crystal; space group; case; functional; energy gap from paramagnetic DMFT [eV]; m*/m_band (DMFT); Sommerfeld coefficient γ per formula unit from DMFT [mJ/(mol K²)]; maximum persistent local magnetic moment along one axis in the paramagnetic state (DMFT) [μ_B]; largest unscreened (instantaneous) local moment along one axis within DMFT [μ_B]
Co2Pd3; P4132; double counting: fixed, bands: pbesol, kelvin: 600; PBEsol+DMFT at 600 K with a fixed double counting, paramagnetic; 0.0; 3.64; 142.2; 1.63; 1.93
tetragonal V5Pd2Au4; I4/mmm, no. 139; double counting: fixed, bands: pbesol, kelvin: 600; PBEsol+DMFT at 600 K with a fixed double counting, paramagnetic; 0.0; 2.16; 98.7; 1.58; 2.42